La3AuSnSe7 [P63] | hybrid DFT (HSE06) | calculated band gap 2.2 eV
triclinic Rb2U3O8(TeO3)2 [P-1, triclinic] | DFT (r2SCAN) | electrons per atom (filled shells, Rb 4p) 6.0 | band centre from the valence band top (filled shells, Rb 4p) -8.70 eV | electrons per atom (filled shells, U 6d) 1.7 | band centre from the valence band top (filled shells, U 6d) -3.35 eV | electrons per atom (filled shells, U 5f) 2.5 | band centre from the valence band top (filled shells, U 5f) -1.87 eV
C7H6K3N3O4PbS3 [P21/m] | r2SCAN+rVV10 | formation energy -0.7 eV/atom
monoclinic LaAtBr2 [P21/m, monoclinic] | r2SCAN shifted to the HSE06 gap+SOC | refractive index at long wavelengths 2.22 | electronic permittivity 4.94 | refractive index at 589 nm 2.34 | birefringence at long wavelengths 0.112 | birefringence at 589 nm 0.154 | Abbe number 12